W (space group Im-3m), +1.5% biaxial strain in the (110) plane, other dimensions held by PW91 => density of states within about 0.2 eV of the Fermi level 0.474 states/eV per atom, mean Fermi velocity 7.764 10⁵ m/s, energy relative to the unstrained cell 14.63 meV/atom, mean in-plane stress, positive in tension 9.562 GPa
C54 TiGe2, (001) biaxial strain, ε_∥ = -2.25%, ε_⊥ = 0 by r²SCAN => density of states within about 0.2 eV of the Fermi level 0.336 states/eV per atom, energy relative to the unstrained cell 14.71 meV/atom, mean in-plane stress, positive in tension -6.692 GPa
HfMoCN (space group P3m1) by GGA-PBE => density of states within about 0.2 eV of the Fermi level 0.348 states/eV per atom, mean Fermi velocity 3.602 10⁵ m/s
Al2Ni (space group I4/mmm, #139), -0.5% (001) biaxial strain by LDA => density of states within about 0.2 eV of the Fermi level 0.269 states/eV per atom, mean Fermi velocity 7.903 10⁵ m/s
Ti2WHf2C5 (space group R3m, #160), +1.5% axial strain in the [1-100] direction by GGA-PBE => density of states within about 0.2 eV of the Fermi level 0.236 states/eV per atom, energy relative to the unstrained cell 3.553 meV/atom, uniaxial stress, positive in tension 6.834 GPa
Zn3Se2Te (space group P-3m1, #164) by GGA-PBEsol => density of states within about 0.2 eV of the Fermi level 0.270 states/eV per atom
WC (space group P-6m2, #187), in the unit cell of NbC by WC => density of states within about 0.2 eV of the Fermi level 0.177 states/eV per atom, mean Fermi velocity 4.651 10⁵ m/s
Mo2Rh (space group Fm-3m) by GGA-PBEsol => density of states within about 0.2 eV of the Fermi level 1.124 states/eV per atom, mean Fermi velocity 3.738 10⁵ m/s
ZrN (space group P63/mmc), -1% biaxial strain in the (0001) plane by LDA => density of states within about 0.2 eV of the Fermi level 0.282 states/eV per atom
SnFeRu2 (space group Fm-3m, #225) by BLYP (remark: doubtful) => density of states within about 0.2 eV of the Fermi level 0.555 states/eV per atom, spin polarisation near the Fermi level 52.74 %
NiPt2Ge2 (space group Amm2, #38), external pressure of 2.5 GPa by GGA-PBEsol => density of states within about 0.2 eV of the Fermi level 0.405 states/eV per atom
ZnZr3N (space group Cmcm, #63) by GGA-PBEsol => density of states within about 0.2 eV of the Fermi level 0.668 states/eV per atom
KCuNbN2 (space group P-4m2), +1.6% biaxial strain in the (100) plane by GGA-PBE => density of states within about 0.2 eV of the Fermi level 0.569 states/eV per atom, energy relative to the unstrained cell 2.676 meV/atom, mean in-plane stress, positive in tension 1.404 GPa
gamma′-Co3Ta by GGA-PBE => density of states within about 0.2 eV of the Fermi level 0.930 states/eV per atom, mean Fermi velocity 2.597 10⁵ m/s, Drude plasma energy (mean over directions) 4.264 eV, resistivity times mean free path, ρλ (mean over directions) 10.17 10⁻¹⁶ Ω m²
ZrTiGe2 (space group Pmma) by LDA => density of states within about 0.2 eV of the Fermi level 0.484 states/eV per atom
WN (space group P63/mmc, #194), -1.5% (0001) biaxial strain by r²SCAN => density of states within about 0.2 eV of the Fermi level 0.285 states/eV per atom, energy relative to the unstrained cell 12.51 meV/atom, mean in-plane stress, positive in tension -13.49 GPa
body-centered cubic Pt by GGA-PBEsol => density of states within about 0.2 eV of the Fermi level 1.001 states/eV per atom, mean Fermi velocity 6.576 10⁵ m/s
Sn2ZnPt (space group P-3m1, #164) by r²SCAN => density of states within about 0.2 eV of the Fermi level 0.359 states/eV per atom, mean Fermi velocity 9.732 10⁵ m/s
Cu by GGA-PBE => density of states within about 0.2 eV of the Fermi level 0.306 states/eV per atom, mean Fermi velocity 10.88 10⁵ m/s
In2Bi (space group P6/mmm) by LDA (remark: doubtful) => density of states within about 0.2 eV of the Fermi level 0.431 states/eV per atom
cubic Laves phase Al2Lu by r²SCAN => density of states within about 0.2 eV of the Fermi level 0.561 states/eV per atom, shear modulus (Hill average) 71.77 GPa, Young's modulus (Hill average) 170.6 GPa, elastic constant C11 202.2 GPa, elastic constant C12 35.85 GPa, elastic constant C44 65.03 GPa
Al2Ga (space group I4/mmm, #139) by GGA-PBEsol => density of states within about 0.2 eV of the Fermi level 0.400 states/eV per atom
ZrWSeTe3 (space group P3m1, #156), -1.5% axial strain in the [1-100] direction by rev-vdW-DF2 => density of states within about 0.2 eV of the Fermi level 0.364 states/eV per atom
half-Heusler BiNiMg by GGA-PBEsol => density of states within about 0.2 eV of the Fermi level 0.480 states/eV per atom, mean Fermi velocity 6.810 10⁵ m/s, Drude plasma energy (mean over directions) 5.669 eV, resistivity times mean free path, ρλ (mean over directions) 11.18 10⁻¹⁶ Ω m²
ordered ZrTa0.5Nb0.5N2 (space group Pmm2, #25), -1% (001) biaxial strain by LDA => density of states within about 0.2 eV of the Fermi level 0.323 states/eV per atom
Cd4HfCaSb4 (space group P2/m, #10) by RPBE (remark: doubtful) => density of states within about 0.2 eV of the Fermi level 0.334 states/eV per atom
ordered NiGe0.5Si0.5 (space group P21/m, #11) by LDA => density of states within about 0.2 eV of the Fermi level 0.288 states/eV per atom
AuAg2Cl3 (space group P-3m1, #164) by GGA-PBE (remark: doubtful) => density of states within about 0.2 eV of the Fermi level 0.034 states/eV per atom
GaSrNO2 (space group P4/mmm, #123), in the unit cell of SrFeNO2 by r²SCAN => density of states within about 0.2 eV of the Fermi level 0.875 states/eV per atom
ordered Ge0.5Si0.5SbCl (space group Pmm2, #25) by LDA (remark: doubtful) => density of states within about 0.2 eV of the Fermi level 0.347 states/eV per atom
WZrS4 (space group P-6m2, #187), +2% (0001) biaxial strain by LDA (remark: doubtful: the average over energy may be far from the value at the Fermi level itself, and can even change the other way) => density of states within about 0.2 eV of the Fermi level 0.221 states/eV per atom
Ru2NbTi (space group P4/mmm, #123), -0.75% axial strain in the [110] direction by r²SCAN => density of states within about 0.2 eV of the Fermi level 0.703 states/eV per atom, mean Fermi velocity 3.709 10⁵ m/s, energy relative to the unstrained cell 0.726 meV/atom, uniaxial stress, positive in tension -1.772 GPa